Computed values

Within rVV10, GaInSSe (space group P63mc) (strained +1.5% in shear between [1-100] and [0001]) (remark: without LO-TO splitting) is found to have a highest Γ-point phonon frequency of 286 cm-1. Within DFT (PBEsol), ZnCd2S3 (space group P-3m1) is found to have an atomic volume of 18.4 Å³/atom. VHfB2 (space group Amm2) was studied in DFT (PBEsol), where its Poisson's ratio (Hill) equals 0.188, its longitudinal acoustic velocity (polycrystalline average) equals 7.013 km/s, its transverse acoustic velocity vT in polycrystalline form equals 4.349 km/s and its Debye temperature ΘD from the average sound velocity equals 645.8 K. Within DFT (PBEsol), Ca3SrO4 (space group Pm-3m) ((001) in-plane biaxial strain of +2%) is found to have an atomic volume of 15.0 Å³/atom.